First-principles data

With PBEsol, we obtain for Pt4WMo (space group Pmmn) (superlattice with a 2 + 2 repeat) a ΔE_f of -0.38 eV/atom.